DFT results

Zr2Ir3Ni3 [Pmmm] was studied in hybrid DFT (HSE06), where its electronic density of states near the Fermi level (within about 0.4 eV) equals 0.551 states/eV per atom.

Bismuth replacing copper (Bi_{Cu}) (site 1 of 2) in Cu3SbS4 [Pmn21] (site fraction 1/12) was studied in hybrid DFT (HSE06), where its substitution energy equals 1.34 eV.

Within DFT (r2SCAN), vanadium replacing nickel in rhombohedral LaNiO3 (with 25% vanadium) (remark: doubtful: the average over energy may be far from the value at the Fermi level itself, and can even change the other way) is found to have an electronic density of states near the Fermi level (within about 0.4 eV) of 0.230 states/eV per atom and a spin polarisation near the Fermi level of 53.93 %.

Within HISS, TaWN2 [Pc] is found to have a mean atomic volume of 10.3 Å3/atom.